N vacancy with added H near the Al2SiO5/GaN(0001) interface, d = 0.8 Å into GaN, interface 2: N-polar GaN(000-1)/Al2SiO5 by r2SCAN (remark: one site in one model; includes a wider rearrangement of the stack; not checked against measurements) → E_bind of H (isolated-atom reference, positive = stable against loss of the atom), same charge +1 with and without the atom 1.45 eV
V_O+H near the interface of the HfO2/SiO2/Si(001) stack (model 2), 0.8 Å into amorphous SiO2 from interface 1, the upper Si(001) face against SiO2 by HSE06 (remark: one site in one model; not checked against measurements) → binding energy referenced to a single H atom in vacuum (p-type limit with EF at the Si VBM, positive for exothermic binding) 1.70 eV, energy gained on binding a free hydrogen atom when the Fermi level lies at silicon mid-gap 1.14 eV
hydrogen–oxygen-vacancy complex in the vicinity of the Si(001)–HfO2 interface, 1.1 Å into amorphous HfO2 from interface 1, the upper Si(001) face against HfO2 by r2SCAN (remark: one site in one model; not checked against measurements) → E_bind of H (isolated-atom reference, positive = stable against loss of the atom), same charge 0 with and without the atom 1.73 eV, binding energy referenced to a single H atom in vacuum (p-type limit with EF at the Si VBM, positive for exothermic binding) 2.91 eV, energy gained on binding a free hydrogen atom when the Fermi level lies at silicon mid-gap 2.53 eV, dissociation energy to release a free H atom with the Fermi level at the CBM of Si (positive if bound) 2.15 eV
H-decorated regular Ge-Ge bond near the GeO2/Ge(001) interface, z = 1.1 Å into Ge, with z = 0 at interface 1 by HISS (remark: one site in one model; the passivant doesn't stay bonded at the defect; the defect moves or rebonds away from this site; includes a wider rearrangement of the stack; not checked against measurements) → E_bind of H (isolated-atom reference, positive = stable against loss of the atom), same charge 0 with and without the atom 2.00 eV, energy gained on binding a free hydrogen atom when the Fermi level lies at germanium mid-gap 2.20 eV, dissociation energy to release a free H atom with the Fermi level at the CBM of Ge (positive if bound) 2.66 eV
O vacancy with added H near the Al2O3/GaN(0001) interface, 2.7 Å deep in a-Al2O3 on Ga-face GaN (0001), interface 1 by r2SCAN (remark: one site in one model; includes a wider rearrangement of the stack; a lower structure may be missing; not checked against measurements) → BE w.r.t. free H atom (positive = bound, EF at GaN CB edge) 2.07 eV
an O vacancy with added H near the interface of amorphous ZrO2 on amorphous Al2O3, 5.2 Å into the amorphous Al2O3 from interface 1 by HSE06 (remark: one site in one model; includes a wider rearrangement of the stack; its depth differs with its charge; not checked against measurements) → binding energy with respect to atomic H (positive = exothermic binding) at EF = EC of amorphous ZrO2 3.07 eV
an O vacancy with added H near the interface of amorphous Al2O3 on amorphous SiO2, 5.2 Å into the amorphous Al2O3 from interface 1 by HISS (remark: one site in one model; includes a wider rearrangement of the stack; the carrier is trapped on other atoms nearby; its depth differs with its charge; not checked against measurements) → E_bind of H (isolated-atom reference, positive = stable against loss of the atom), same charge +1 with and without the atom 3.69 eV
a Ga vacancy with added H near the interface of Si3N4 on the polar faces of Al0.25Ga0.75N, 3.2 Å into the Al0.25Ga0.75N from interface 1, the metal face, (0001), of Al0.25Ga0.75N against Si3N4 by r2SCAN (remark: one site in one model; not checked against measurements) → E_bind of H (isolated-atom reference, positive = stable against loss of the atom), same charge 0 with and without the atom 4.76 eV, E_bind of H (isolated-atom reference, positive = stable against loss of the atom), same charge -1 with and without the atom 4.89 eV, E_bind of H (isolated-atom reference, positive = stable against loss of the atom), same charge -2 with and without the atom 4.92 eV, energy released on binding a free H atom with the Fermi level in the middle of the Al0.25Ga0.75N band gap 4.92 eV, BE w.r.t. free H atom (positive = bound, EF at Al0.25Ga0.75N CB edge) 3.92 eV
O vacancy with added H near the amorphous HfO2/amorphous Al2O3 interface, 0.1 Å deep in a-Al2O3, measured from interface 1 by HISS (remark: one site in one model; the defect moves or rebonds away from this site; a lower structure may be missing; the passivant doesn't stay bonded at the defect; not checked against measurements) → energy gain on capture of a free H atom (positive if bound), Fermi level at the a-HfO2 valence band maximum 6.26 eV
defect complex of N_O and H near the interface of amorphous SiO2 on amorphous InGaZnO4, 1.1 Å deep in a-InGaZnO4, measured from interface 2 by HISS (remark: one site in one model; includes a wider rearrangement of the stack; not checked against measurements) → E_bind of H (isolated-atom reference, positive = stable against loss of the atom), same charge +1 with and without the atom 3.94 eV
C on O's site with added H near the interface of amorphous Al2O3 on β-Ga2O3(-201), 0.8 Å into the β-Ga2O3 from interface 1 by HSE06 (remark: one site in one model; the passivant doesn't stay bonded at the defect; not checked against measurements) → E_bind of H (isolated-atom reference, positive = stable against loss of the atom), same charge +1 with and without the atom 3.81 eV
H-decorated V_O near the interface between SiO2 and the polar GaN surfaces, 1.2 Å deep in a-SiO2 on Ga-face GaN (0001), interface 1 by r2SCAN (remark: one site in one model; not checked against measurements) → E_bind of H (isolated-atom reference, positive = stable against loss of the atom), same charge 0 with and without the atom 2.53 eV